According to PBEsol ΔSCF on r²SCAN+rVV10 geometries, a C atom (bonded to H, 2 C and Ru; C-C 1.44 to 1.46 Å, C-Ru 2.12 Å; one of 2 alike) of intact adsorbed Ru(EtCp)2 on RuAl(110) (clean surface) (adsorption density 1.00 nm⁻²) (remark: its lab check passed, but had no case like this; partly dissociated, with a bond stretched by over 18%; at best metastable, as a reacted form is lower) has a core-level C 1s binding energy (from the Fermi level, calibrated to one measured line) of 284.27 eV.
According to DFT-r2SCAN, an O atom (bonded to 1 In, 1 Ga and 2 Zn; 3.85 Å from the defect) at interstitial H (charge -1; as a hydroxyl; nearest metals Zn at 2.4 Å, In at 2.5 Å, In at 2.6 Å, In at 2.9 Å and In at 3.1 Å) in amorphous In-Ga-Zn oxide (In:Ga:Zn = 5:1:3) (remark: not checked against measurements; a learned potential made the glass; it may ionize in a larger cell; metals trap two of the electrons, and in HSE06 such forms are almost never as stable as charge +1; includes a lasting rearrangement of the glass; without the cell's charged background, about 0.2 eV higher per unit of positive charge; with the core hole its sign may differ) has an initial-state O 1s binding-energy shift (relative to its element's mean in the defect-free film) of -0.14 eV and an initial-state O 1s binding-energy shift (relative to the same atom without the defect) of 0.17 eV.
At the r²SCAN+rVV10 level, BCl₃ adsorbed on the clean Ir(111) surface (non-dissociative adsorption, θ = 0.98 nm⁻²) (remark: at best metastable, as a reacted form is lower in r2SCAN+rVV10) shows a net Bader charge on the adsorbate of -0.25 e and a work function change on adsorption of 0.01 eV.
According to DFT-r2SCAN, the fcc Al(111) / CsCl-type NiAl(110) junction (listed from the bottom up, matched at 10:6 surface cells, strained by up to 0.7%, each crystal's close-packed rows turned from the last one's by 19°) (remark: this method missed its lab check; an idealized interface) has a work of adhesion (between the lower Al and the upper NiAl) of 2.24 J/m².
According to PBEsol on r²SCAN+rVV10 geometries, a free-standing (111) film of 5 cation layers cut from polar orthorhombic (Pca21) Hf0.5Zr0.5O2 (polar axis c, Hf and Zr in alternate planes, with 1 H2O taken up on each face per 45 Å² cell) (remark: the same calculation in r2SCAN+rVV10 missed its lab check; includes the effect of the field from its faces' net charge) has an energy change from the bare film (per H2O taken up, negative if favorable) of -1.587 eV.
At the ωB97M-V//r²SCAN+rVV10 level, B(NMe2)3 adsorbed on hydroxylated α-Al2O3(0001), with 15.3 bridging OH per nm² (non-dissociative adsorption, θ = 0.73 nm⁻²) (remark: not checked against measurements) shows an adsorption energy (negative if bound) of -0.84 eV.
At the HSE06 ΔSCF on r²SCAN geometries level, an In atom (with a share of the trapped electrons; neighbours O at 2.13, 2.15, 2.19 and 2.31 Å; nearest metal Zn at 2.72 Å; 4.12 Å from the defect) at interstitial H (charge -1; as a hydroxyl; nearest metals Zn at 2.5 Å, In at 2.6 Å, Zn at 2.6 Å, Zn at 2.9 Å and Zn at 3.0 Å) in amorphous In-Ga-Zn-O (In:Ga:Zn = 1:1:2) (remark: not checked against measurements; a learned potential made the glass; it may ionize in a larger cell; metals trap two of the electrons, and in HSE06 such forms are almost never as stable as charge +1; includes a lasting rearrangement of the glass; without the cell's charged background, about 0.2 eV higher per unit of positive charge) shows a core-level In 3d binding-energy shift (relative to its element's mean in the defect-free film) of -0.76 eV.
At the HISS level, a K-for-Ga substitution (KGa) in wurtzite gallium nitride (space group P6₃mc) (spin magnetic moments of 1 and 2 μB in charge states +1 and 0, respectively) (remark: the spin is unsure; may be a broken-symmetry spin state; this method missed its lab check) shows a transition level above valence band (+1/0) of 1.15 eV and a transition level below conduction band (+1/0) of 2.91 eV.